Br₂CCaEuN₂ (space group Cm) / DFT-r2SCAN / net magnetization: 1.00 μB/atom
CaMg₅Pd₂ (space group Immm) / DFT-r2SCAN / real permittivity ε′ at 633 nm: -15 / imaginary dielectric function ε2(633 nm): 7.3
Ag₄Sc₂Si₄Y (space group Immm) / DFT-r2SCAN / product of resistivity and electron mean free path along the least favourable axis: 62.8 ×10⁻¹⁶ Ω m²
Cr₃MgO₁₂Y₄ (space group P-1) / r2SCAN+U / hole effective mass at 12° from [110]: 4.8 m0 / hole effective mass at 9° from [1−10]: 5.4 m0 / effective mass of holes at 3° to the ab-plane normal: 25 m0
Co₅CrIr₆ (space group Immm) / DFT-r2SCAN / plasma energy: 5.30 eV / rms Fermi velocity ⟨v_F²⟩^(1/2): 3.64 ×10⁵ m/s / figure of merit ρ0λ: 7.23 ×10⁻¹⁶ Ω m² / minimum plasma frequency: 4.80 eV / maximum plasma energy ħω_p: 5.77 eV / ρ × λ (best axis): 6.06 ×10⁻¹⁶ Ω m²
lorenzenite (Na₂O₉Si₂Ti₂) / DFT-r2SCAN / minimum Si–O interatomic distance: 1.60 angstrom / minimum Ti–O interatomic distance: 1.82 angstrom / minimum Na–O interatomic distance: 2.31 angstrom
Y2Pt4AlSi3 (space group P-4m2) / DFT-r2SCAN / interband ε2 at 3 eV: 8.7 / interband ε2 at 5 eV: 8.7
BaCsHg₄ (space group P6/mmm) / DFT-r2SCAN / CIELAB lightness L*: 72 / a* (CIELAB colour): -2 / b* coordinate in CIELAB colour space: 11 / colour coordinate C* (CIELAB): 11
Ac₂PmSe₆Tl₃ (space group C2/m) / r2SCAN+rVV10 (remark: 4f levels left out) / theoretical band gap Eg: 1.84 eV
V4Si2CN (space group P-3m1) / DFT-r2SCAN / Vzz at the Si nucleus: -6.85 ×10²¹ V/m² / EFG asymmetry parameter η at the Si site: 0.00 / Vzz at the C nucleus: 0.02 ×10²¹ V/m² / Vzz at the N nucleus: 0.09 ×10²¹ V/m² / EFG asymmetry parameter η at the N site: 0.00 / magnitude of the N quadrupole coupling constant: 0.044 MHz
Mg5VO6 (space group C2/m) / DFT-HSE06 / theoretical band gap Eg: 3.25 eV
C₁₆H₁₅N₃ (space group P-1) / r2SCAN+rVV10 / ∂Eg/∂p: -144 meV/GPa / theoretical change in band gap per unit volumetric strain: 1.59 eV / theoretical direct band gap deformation potential ∂Eg,dir/∂ln V: 1.60 eV / incompressibility K: 11.0 GPa
Co₂PtZr₂ (space group P4/mbm) / DFT-r2SCAN / average Bader volume per Zr atom: 13.2 Å^3 / average Bader volume per Co atom: 14.9 Å^3 / average Bader volume per Pt atom: 23.1 Å^3
BaLa₂Zn₃ (space group P4/mmm) / DFT-r2SCAN / real permittivity ε′ at 633 nm: -5.9 / imaginary dielectric function ε2(633 nm): 19
La₂PtZn₂ (space group C2/m) / DFT-r2SCAN / La 5d PDOS at EF (states/eV/La atom): 1.26 / La 4f PDOS at EF (states/eV/La atom): 0.14 / Pt 5d PDOS at EF (states/eV/Pt atom): 0.16 / Zn 3d PDOS at EF (states/eV/Zn atom): 0.010
Ti2(PO4)3 (space group R-3c) / DFT-r2SCAN / compression modulus: 97 GPa
LaRbS₄V (space group P-1) / DFT-HSE06 / largest magnitude of the magnetisation integrated over one V-centred atomic sphere: 0.88 μB
SrMg4Si2 (space group P42/mnm) / DFT-r2SCAN / minimum Mg–Si interatomic distance: 2.78 angstrom / minimum Sr–Si interatomic distance: 3.37 angstrom
AuGeTe (space group P1) / r2SCAN+rVV10 / plasma energy: 0.37 eV / rms Fermi velocity ⟨v_F²⟩^(1/2): 2.29 ×10⁵ m/s / figure of merit ρ0λ: 897 ×10⁻¹⁶ Ω m² / minimum plasma frequency: 0.27 eV / maximum plasma energy ħω_p: 0.47 eV / ρ × λ (best axis): 575 ×10⁻¹⁶ Ω m²
AsCl₅Tl₂ (space group I4mm) / r2SCAN+rVV10 / splitting of the top two valence bands: 0.22 eV
Ni₂PdSc₃Sn₃ (space group P-62m) / DFT-r2SCAN / D(EF): 0.34 per eV per atom
AsBeNaO₄ (space group I-4) / DFT-r2SCAN / energy above the ground-state hull: 0.0 meV per atom / cohesive energy Ec: 4.81 eV atom⁻¹ / ρ_calc: 3.37 g/cc
AuCa₁₂Zn₆ (space group Im-3) / DFT-r2SCAN / mean atomic volume: 29.6 Å3/atom
Br₆CsK₂Na₃ (space group C2/m) / r2SCAN+rVV10 / energy above the ground-state hull: 43 meV per atom / cohesive energy Ec: 3.10 eV atom⁻¹ / ρ_calc: 3.29 g/cc
EuClF (europium fluorochloride) (space group P4/nmm) / r2SCAN shifted to the HSE06 gap / long-wavelength refractive index: 1.79 / optical permittivity ε_opt: 3.21 / 589 nm refractive index: 1.83 / zero-frequency electronic birefringence Δn(0): 0.041 / Δn(589 nm): 0.051 / Abbe number (νd): 25
AlO₆ScTe (space group P-31c) / r2SCAN shifted to the HSE06 gap / ordinary refractive index at 589 nm: 1.93 / refractive index for 589 nm light polarised parallel to the c-axis: 1.89
Al₂FePt (space group Fm-3m) / DFT-r2SCAN / theoretical Eg (with SOC): 0.00 eV
rock-salt holmium antimonide / r2SCAN+rVV10 / Ho 5d PDOS at EF (states/eV/Ho atom): 0.13 / Sb 5s PDOS at EF (states/eV/Sb atom): 0.00 / Sb 5p PDOS at EF (states/eV/Sb atom): 0.089
Sr2PrSbO6 (space group P21/c), 121Sb Mössbauer spectrum / DFT-r2SCAN / Sb IS vs. InSb: 8.15 mm/s / Sb quadrupole coupling constant: 0.57 mm/s / Vzz at the Sb nucleus: 1.29 ×10²¹ V/m² / EFG asymmetry parameter η at the Sb site: 0.98
Sr2SnS5 (space group P21212) / DFT-r2SCAN / bulk/shear modulus ratio: 1.71 / longitudinal sound velocity: 4.61 km/s / shear-wave speed cs: 2.65 km/s / mean sound velocity vm: 2.94 km/s / characteristic Debye temperature Θ: 304 K / glass limit of κ_lat: 0.67 W/(m K)
Ca2CrHfO6 (space group P21/c) / r2SCAN+U / bulk/shear modulus ratio: 1.77 / longitudinal sound velocity: 7.42 km/s / shear-wave speed cs: 4.21 km/s / mean sound velocity vm: 4.68 km/s / characteristic Debye temperature Θ: 616 K / glass limit of κ_lat: 1.7 W/(m K)
O₆Pb₂PtSr (space group P2₁/c) / DFT-r2SCAN / D(EF): 0.20 per eV per atom